DFT-PBEsol gives Ba2Lu2O5 (space group C2/m) a formation energy of -3.15 eV per atom. DFT-PBEsol predicts that Ag2HgI2S (space group Cmc2_1) has a formation energy of -0.31 eV per atom.